{"compound": "Cs3AuGe4", "space_group": "Pmmn, orthorhombic", "system": "+2.4% biaxial strain in the (001) plane", "method": "PBEsol", "theoretical band gap Eg [eV]": 0.8}